{"formula": "Hf3AlN", "sg": "Cmcm, orthorhombic", "xc": "r2SCAN meta-GGA", "density [g/cm³]": 11.52, "energy above competing phases [meV/atom]": -35, "cohesive energy [eV/atom]": 6.55, "states at Fermi level [per eV per atom]": 0.46, "measured": "Hf3AlN (phase not stated): density = 11.2 g/cm³ (ceramic)"}
{"formula": "Mg4Hf3Zr9C3N13", "sg": "R3m, rhombohedral", "xc": "r2SCAN, for the best-conducting or the mean polarisation", "remark": "above a zero of ε1 at 1.96 eV that is too damped to count", "energy of the lowest plasmon for the best-conducting or the mean polarisation [eV]": 14.71}
{"formula": "Ba2OSe", "sg": "P4/nmm", "xc": "r2SCAN+rVV10 with the gap of HSE06, with independent particles", "film's extinction coefficient k at 193 nm": 1.32, "film's refractive index n at 193 nm": 2.10}
{"formula": "MgBeBN", "sg": "P-3m1, trigonal", "case": "(0001) slab", "xc": "r2SCAN meta-GGA", "work function [eV]": 2.87}
{"formula": "In7GaSe8", "sg": "P63mc", "case": "(10-12) surface", "xc": "r2SCAN meta-GGA", "surface energy [J/m²]": 0.45}
{"formula": "Sc5TiB8O2", "sg": "P2/m, monoclinic", "case": "(102) slab", "xc": "r2SCAN meta-GGA", "surface energy [J/m²]": 2.32}
{"formula": "Ti3W4Si4N13", "sg": "P-3m1, trigonal", "xc": "r2SCAN meta-GGA", "width of the hyperbolic range of photon energy [eV]": 0.09, "chroma C*": 7, "lightness L*": 61, "redness a*": 5, "yellowness b*": -5, "least plasma energy over polarisations [eV]": 0.00}
{"formula": "BiMgO3", "sg": "R3", "case": "wavelength: 430, thickness: 400, diameter: 20, bias: 0.8, gap: HSE06, bands: semilocal", "xc": "a photodiode's simulation (drift-diffusion, with HSE06's gap and AMSET on r2SCAN's bands)", "photodiode bandwidth [GHz]": 5.37, "quantum efficiency at 430 nm [%]": 44, "bandwidth-efficiency product [GHz]": 2.36, "saturation current density [A/cm²]": 2688.2}
{"formula": "Sr4CrV3O12", "sg": "Cmmm", "xc": "r2SCAN+U", "net moment [μB per atom]": 0.00}
{"formula": "Gd3ScO6", "sg": "Cmc21, orthorhombic", "xc": "r2SCAN meta-GGA", "volume [Å³ per atom]": 14.1}
{"formula": "YAl3O6", "sg": "C2/m, monoclinic", "xc": "r2SCAN, from the elastic constants", "longitudinal sound speed of a polycrystal [km/s]": 8.62, "shear sound speed of a polycrystal [km/s]": 5.07, "Debye temperature from the elastic constants [K]": 746}
{"formula": "Ti4O6NF", "sg": "Cm, monoclinic", "xc": "r2SCAN+U", "energy of formation [eV per atom]": -3.05}